DFT results

| compound | case | theory | energy of the highest occupied molecular orbital [eV] | orbital energy of the possibly diffuse LUMO [eV] | implicit-solvent free energy of solvation [kJ mol⁻¹] | dipole moment in the center-of-mass frame [D] |
|---|---|---|---|---|---|---|
| Sn(C<sub>2</sub>H<sub>3</sub>O<sub>2</sub>)(OH)<sub>4</sub>(H<sub>2</sub>O)⁻ (aq) | octahedral, singlet, ligand bound by 1 carboxyl O; ligand, in any protonation state: acetate | ωB97M-V/SMD//B3LYP-D4 with no outer waters | -10.424 | 0.467 | -301.6 | 1.07 |